compound	space group	system	functional	result
Li$_5$VO$_5$	C2/m, monoclinic	-	hybrid DFT (HSE06)	D$_{calc}$ 2.891 g/cm³; mean nearest-neighbour distance 1.890 angstrom; a 9.318 angstrom; lattice parameter b 3.860 angstrom; c-axis length 5.587 angstrom; lattice parameter β (conventional cell) 108.8 °
HfIn$_3$N$_4$	Pm$\bar{3}$m, cubic	-	DFT (r2SCAN)	D$_{calc}$ 9.415 g/cm³; mean nearest-neighbour distance 2.337 angstrom; a 4.674 angstrom; average bond length from Hf to its 6 closest atoms 2.337 angstrom; average bond length from In to its 6 closest atoms 2.337 angstrom
L12 CrPd3	Pm-3m	-1.5% uniaxial strain along [001]	DFT (r2SCAN)	D$_{calc}$ 10.47 g/cm³; mean nearest-neighbour distance 2.742 angstrom; distance from palladium to the closest atom in its first coordination shell 2.742 angstrom; distance from Pd to its farthest first-shell neighbor 2.771 angstrom; mean transverse normal strain 0.629 %
TlZnRhI$_6$	P312, trigonal	-	hybrid DFT (HSE06)	D$_{calc}$ 5.434 g/cm³; mean nearest-neighbour distance 2.788 angstrom; a 7.169 angstrom; c-axis length 7.785 angstrom; average distance from the Zn site to its 6 nearest neighbors 2.835 angstrom
TaNiCo4	F-43m	-	DFT (r2SCAN)	D$_{calc}$ 11.05 g/cm³; mean nearest-neighbour distance 2.462 angstrom; a 6.587 angstrom; average distance from the Ta site to its 16 nearest neighbors 2.761 angstrom
Pb$_3$GeS$_3$Se	R3m, rhombohedral	-	hybrid DFT (HSE06)	D$_{calc}$ 7.046 g/cm³; mean nearest-neighbour distance 2.855 angstrom; a 4.143 angstrom; c-axis length 41.36 angstrom; average distance from the Ge site to its 6 nearest neighbors 2.801 angstrom
ordered Ba$_{0.5}$Sr$_{0.5}$TaNO$_2$	I4mm, tetragonal	-	DFT (r2SCAN)	D$_{calc}$ 8.121 g/cm³; mean nearest-neighbour distance 2.103 angstrom; a 5.681 angstrom; c-axis length 8.602 angstrom; average bond length from Sr to its 12 closest atoms 2.920 angstrom; average bond length from Ba to its 12 closest atoms 2.914 angstrom
SnC2N2Se2	P-1	-	r2SCAN+rVV10	D$_{calc}$ 3.702 g/cm³; mean nearest-neighbour distance 1.490 angstrom; a 5.017 angstrom; lattice parameter b 5.806 angstrom; first-shell ⟨d⟩ at the Se site 1.776 angstrom
MoPt$_2$S$_6$	C2/m, monoclinic	-	r2SCAN+rVV10	D$_{calc}$ 6.287 g/cm³; mean nearest-neighbour distance 2.396 angstrom; a 11.41 angstrom; lattice parameter b 3.470 angstrom; c-axis length 9.968 angstrom; lattice parameter β (conventional cell) 114.8 °
CaAuCd$_3$	I4mm, tetragonal	-	DFT (r2SCAN)	D$_{calc}$ 7.968 g/cm³; mean nearest-neighbour distance 2.866 angstrom; a 4.221 angstrom; c-axis length 13.43 angstrom; first-shell ⟨d⟩ at the Cd site 2.936 angstrom
ordered AgCd$_{0.5}$Zn$_{1.5}$Al$_{0.5}$Ga$_{0.5}$S$_4$	P1, triclinic	-	DFT (r2SCAN)	D$_{calc}$ 4.301 g/cm³; mean nearest-neighbour distance 2.329 angstrom; a 6.418 angstrom; lattice parameter b 6.677 angstrom; c-axis length 7.905 angstrom; average bond length from Ga to its 4 closest atoms 2.280 angstrom
ordered In$_{1.5}$Al$_{0.5}$NSb	Cm, monoclinic	-	DFT-PBEsol	D$_{calc}$ 6.196 g/cm³; mean nearest-neighbour distance 2.234 angstrom; a 13.58 angstrom; lattice parameter b 3.926 angstrom; c-axis length 6.785 angstrom; lattice parameter β (conventional cell) 107.7 °
ordered In$_{0.2}$Ga$_{0.8}$Sb	I$\bar{4}$, tetragonal	-	DFT (r2SCAN)	D$_{calc}$ 5.548 g/cm³; mean nearest-neighbour distance 2.674 angstrom; a 9.824 angstrom; c-axis length 6.218 angstrom; average distance from the Sb site to its 4 nearest neighbors 2.693 angstrom
Hf$_4$RhCu	P4/mmm, tetragonal	-	DFT (r2SCAN)	D$_{calc}$ 13.07 g/cm³; mean nearest-neighbour distance 2.830 angstrom; a 3.209 angstrom; c-axis length 10.86 angstrom; average distance from the Cu site to its 12 nearest neighbors 2.966 angstrom
Fr$_2$KInH$_2$F$_4$	I4/mmm, tetragonal	-	DFT (r2SCAN)	D$_{calc}$ 5.577 g/cm³; mean nearest-neighbour distance 2.327 angstrom; a 6.775 angstrom; c-axis length 8.797 angstrom; average distance from the In site to its 6 nearest neighbors 2.069 angstrom
Ti4SiN3	R-3m	-	DFT-PBEsol	D$_{calc}$ 5.031 g/cm³; mean nearest-neighbour distance 2.150 angstrom; a 2.964 angstrom; c-axis length 34.05 angstrom; average distance from the Si site to its 6 nearest neighbors 2.710 angstrom
ordered In$_{0.75}$Ga$_{0.25}$P	P$\bar{4}$3m, cubic	-	DFT (r2SCAN)	D$_{calc}$ 4.597 g/cm³; mean nearest-neighbour distance 2.453 angstrom; a 5.793 angstrom; average bond length from In to its 4 closest atoms 2.548 angstrom; average bond length from Ga to its 4 closest atoms 2.396 angstrom
ordered Ga$_{0.75}$Al$_{0.25}$Sb$_{0.75}$As$_{0.25}$	Pm, monoclinic	-	DFT (r2SCAN)	D$_{calc}$ 5.117 g/cm³; mean nearest-neighbour distance 2.563 angstrom; a 7.381 angstrom; lattice parameter b 4.268 angstrom; c-axis length 7.387 angstrom; lattice parameter β (conventional cell) 109.4 °
LaNi5Al2	I4/mmm	-	DFT (r2SCAN)	D$_{calc}$ 7.433 g/cm³; mean nearest-neighbour distance 2.515 angstrom; a 3.948 angstrom; c-axis length 13.94 angstrom; first-shell ⟨d⟩ at the Ni site 2.729 angstrom
Sc$_4$AuGa$_3$	P4/mmm, tetragonal	-	DFT (r2SCAN)	D$_{calc}$ 6.400 g/cm³; mean nearest-neighbour distance 2.910 angstrom; a 4.722 angstrom; c-axis length 6.817 angstrom; average distance from the Ga site to its 8 nearest neighbors 2.911 angstrom
GaAl6P7	R3m	-	DFT (r2SCAN)	D$_{calc}$ 2.592 g/cm³; mean nearest-neighbour distance 2.370 angstrom; a 3.872 angstrom; c-axis length 66.37 angstrom; average distance from the P site to its 4 nearest neighbors 2.371 angstrom
RhPt$_2$Mg$_3$	P4/mmm, tetragonal	-	DFT (r2SCAN)	D$_{calc}$ 10.36 g/cm³; mean nearest-neighbour distance 2.686 angstrom; a 3.125 angstrom; c-axis length 9.289 angstrom; average distance from the Pt site to its 14 nearest neighbors 2.888 angstrom
lead diselenide	Pa$\bar{3}$, cubic	-	DFT-PBEsol	D$_{calc}$ 6.652 g/cm³; mean nearest-neighbour distance 2.596 angstrom; a 7.144 angstrom; first-shell ⟨d⟩ at the Se site 2.371 angstrom
Hf$_2$SiN	Immm, orthorhombic	-	DFT-PBEsol	D$_{calc}$ 11.12 g/cm³; mean nearest-neighbour distance 2.054 angstrom; a 3.244 angstrom; lattice parameter b 3.751 angstrom; c-axis length 9.793 angstrom; average distance from the Si site to its 2 nearest neighbors 1.875 angstrom